Q: What does HSE give for a Nb substitutional on In (NbIn) in bixbyite indium oxide (+2 charge state, on the C2 indium site)?
A: The on-site spring constant k<sub>min</sub> of niobium in the most compliant direction is 27.6 eV/Å², the intermediate principal on-site spring constant k<sub>mid</sub> of niobium is 30.2 eV/Å² and the on-site force constant of Nb along the stiffest direction is 31.9 eV/Å².

Task: estimate the HSE result for a Nb substitutional on Mg (NbMg) in magnesium oxide (neutral charge state, spin magnetic moment 3 μ<sub>B</sub>).
Answer: on-site IFC of Nb (isotropic) 23.6 eV/Å²

Task: estimate the GGA-PBEsol result for a Nb substitutional on Zn (NbZn) in indium gallium zinc oxide [R3m, #160] (modeled as ordered, charge state q = +3) (remark: its small supercell probably lowers the symmetry).
Answer: on-site spring constant k<sub>min</sub> of niobium in the most compliant direction 34.3 eV/Å², intermediate principal on-site spring constant k<sub>mid</sub> of niobium 42.8 eV/Å² and on-site force constant of Nb along the stiffest direction 42.8 eV/Å²

Task: estimate the HSE result for a Nb substitutional on C (NbC) in 3C-silicon carbide (q = +3, off-site relaxation to a geometry resembling Nb_i + neighboring vacancy).
Answer: on-site spring constant k<sub>min</sub> of niobium in the most compliant direction 25.9 eV/Å², intermediate principal on-site spring constant k<sub>mid</sub> of niobium 38.4 eV/Å² and on-site force constant of Nb along the stiffest direction 38.4 eV/Å²

Q: What does GGA-PBEsol give for a Nb substitutional on Hf (NbHf) in monoclinic hafnium oxide (in the q = +1 charge state)?
A: The on-site spring constant k<sub>min</sub> of niobium in the most compliant direction is 27.1 eV/Å², the intermediate principal on-site spring constant k<sub>mid</sub> of niobium is 27.5 eV/Å² and the on-site force constant of Nb along the stiffest direction is 29.2 eV/Å².

Q: What does HSE give for a Nb substitutional on Ga (NbGa) in gallium arsenide (neutral charge state, spin magnetic moment 2 μ<sub>B</sub>) (remark: from a small supercell, whose images affect the defect strongly)?
A: The on-site IFC of Nb (isotropic) is 13.8 eV/Å².

Task: estimate the r²SCAN result for a Nb substitutional on Ga (NbGa) in gallium nitride (in the q = +2 charge state).
Answer: on-site spring constant k<sub>min</sub> of niobium in the most compliant direction 31.7 eV/Å², intermediate principal on-site spring constant k<sub>mid</sub> of niobium 35.8 eV/Å² and on-site force constant of Nb along the stiffest direction 35.8 eV/Å²

Q: What does HSE give for Nb on Sn's site in rutile SnO2 [P42/mnm] (charge +1)?
A: The on-site spring constant k<sub>min</sub> of niobium in the most compliant direction is 18.9 eV/Å², the intermediate principal on-site spring constant k<sub>mid</sub> of niobium is 24.0 eV/Å² and the on-site force constant of Nb along the stiffest direction is 32.6 eV/Å².

Q: What does r²SCAN give for Nb on C's site in C [Fd-3m] (charge -1, 2 unpaired electrons)?
A: The on-site IFC of Nb (isotropic) is 40.1 eV/Å².

Q: What does r²SCAN give for a Nb substitutional on In (NbIn) in indium phosphide (in the q = +2 charge state)?
A: The on-site IFC of Nb (isotropic) is 16.4 eV/Å².